r2SCAN predicts that an O atom (bonded to 2 In and 1 Zn; 2.80 Å from the defect) at an O vacancy (charge +2; the missing O was bonded to 2 In, 1 Ga and 1 Zn; nearest metals Ga at 1.6 Å, Zn at 2.1 Å, In at 2.6 Å, In at 2.8 Å and Zn at 3.4 Å) in amorphous In-Ga-Zn oxide (In:Ga:Zn = 2:1:2) (remark: such values missed their lab check; a learned potential made the glass) has a quadrupole coupling C_Q of ¹⁷O of 6.03 MHz and a field-gradient asymmetry η of 0.41.

r2SCAN predicts that an O atom (bonded to 4 Zn; 3.60 Å from the defect) at interstitial H (charge -1; as a hydroxyl; nearest metals Zn at 2.5 Å, Zn at 2.5 Å, Zn at 2.6 Å, Zn at 2.6 Å and Zn at 2.9 Å) in a-Ga-Zn-O (cation ratio Ga:Zn = 1:5) (remark: such values missed their lab check; a learned potential made the glass; it may ionize in a larger cell; metals trap two of the electrons, and in HSE06 such forms are almost never as stable as charge +1; includes a lasting rearrangement of the glass) has a quadrupole coupling C_Q of ¹⁷O of -2.35 MHz and a field-gradient asymmetry η of 0.20.

harmonic transition-state theory on r2SCAN+rVV10//rev-vdW-DF2 gives the reaction Ni(acac)2* → Ni(acac)* + acac* on Ni/Si-terminated NiSi(111) precovered with 2.6 N(CH3)2 per nm² (1.54 nm² cell, acac: acetylacetonate) (remark: the same calculation in rev-vdW-DF2 missed its lab check on clean surfaces' barriers; the layer rearranges into a higher form than its reference, and a lower one may exist; a lower path may have been missed; any barrier to entering the layer is left out; may be too fast, as any rise to the separated fragments isn't counted; DFT didn't follow the whole path) a log10 of the reaction probability per collision from the gas (300 °C, if the layer doesn't block it) of 0.0.

HISS predicts that the complex formed by the C self-interstitial and a Mg dopant on a Si site (Cᵢ–Mg_Si) in 4H-SiC (at the k site of the Si sublattice, magnetization 0 μB (charge state +2) and 1 μB (charge state +1), metastable geometry in charge state +1) (remark: the same atoms are lower as another defect; such values missed their lab check) has a vertical emission energy if radiative (electron capture at charge +2) of 1.81 eV, a vertical photoionization energy (electron release from charge +1) of 3.13 eV, a vertical emission energy if radiative (hole capture at charge +1) of 0.55 eV and a vertical photoionization energy (hole release from charge +2) of 1.87 eV.

LAK with a full core hole on r2SCAN geometries predicts that an O atom (neighbours Ga at 1.92 Å (which has 4 O), Zn at 2.16 Å (4 O), In at 2.16 Å (6 O), In at 2.23 Å (5 O); 1.53 Å from the defect) at an O vacancy (charge +2; the missing O was bonded to 1 In and 2 Ga; nearest metals Ga at 2.0 Å, In at 2.1 Å, In at 2.8 Å, Ga at 3.0 Å and Ga at 3.1 Å) in melt-quenched amorphous InGaZnO₄ (quench rate 270 K/ps) (remark: such values missed their lab check; a learned potential made the glass) has a shift of the onset of the O K-edge absorption (relative to the same atom without the defect) of 0.09 eV and a shift of the centroid of the O K-edge absorption (relative to the same atom without the defect) of -0.44 eV.

r2SCAN+rVV10//rev-vdW-DF2 predicts that the decomposition of surface-bound CH₄ to surface-bound CH₃ and H on Si-terminated NbSi₂(10-12) bearing a CH₃ precoverage of 7.8 per nm² (periodic surface cell of 1.53 square nanometres) (remark: not checked against measurements; the surface itself rearranges; the layer rearranges into a higher form than its reference, and a lower one may exist; may include a further rebuilding of the surface) has a reaction energy (each species adsorbed separately) of 0.47 eV.

PBEsol gives Co (P6₃/mmc) (pure shear stress on the (11-22) plane in the [-1-123] direction) a shortest Co-Co distance (among the unstrained crystal's neighbours, at the highest stress) of 2.36 Å and a longest Co-Co distance (among the unstrained crystal's neighbours, at the highest stress) of 2.66 Å.

r2SCAN gives a Ga atom (neighbours O at 1.86, 1.92, 1.92, 1.94 and 2.03 Å; nearest metal Ga at 2.83 Å; 7.41 Å from the defect) at an O vacancy (charge +1; the missing O was bonded to 4 Ga; nearest metals Ga at 1.8 Å, Ga at 2.0 Å, Ga at 2.2 Å, Ga at 2.4 Å and Ga at 3.0 Å) in a-Ga-Zn-O (cation ratio Ga:Zn = 5:1) (remark: not checked against measurements; a learned potential made the glass; this method's Ga and In couplings were 30 to 70% too small in two measured radicals; the isotropic part lacks core polarization; this form is never the stable one in HSE06) an isotropic ⁶⁹Ga hyperfine coupling of 70.1 MHz, a principal ⁶⁹Ga hyperfine value (smallest in size) of 68.1 MHz, a principal ⁶⁹Ga hyperfine value (middle in size) of 68.6 MHz and a principal ⁶⁹Ga hyperfine value (largest in size) of 73.5 MHz.